Computed values

an O vacancy near the interface of SiO2 on the polar faces of Al0.25Ga0.75N, 1.0 Å into the amorphous SiO2 from interface 1, the metal face, (0001), of Al0.25Ga0.75N against SiO2, at a site bonded to 1 Al + 1 Si | DFT-HSE06 (remark: one site in one model; a metastable level; includes a wider rearrangement of the stack; this method missed its lab check) | thermodynamic charge-state transition energy (+2/+1) from the valence band top of Al0.25Ga0.75N 2.64 eV | (+2/+1) charge transition level below the CBM of Al0.25Ga0.75N 1.08 eV | ε(+2/+1) − E_VBM, a-SiO2 3.64 eV | energy from the +2/+1 transition level up to the amorphous SiO2 CBM 3.83 eV
an N vacancy with added H near the interface of Si3N4 on the polar faces of Al0.25Ga0.75N, 1.2 Å into the amorphous Si3N4 from interface 1, the metal face, (0001), of Al0.25Ga0.75N against Si3N4 | DFT-HSE06 (remark: one site in one model; a metastable level; the passivant doesn't stay bonded at the defect; its depth differs with its charge; this method missed its lab check) | thermodynamic charge-state transition energy (+2/+1) from the valence band top of Al0.25Ga0.75N 2.49 eV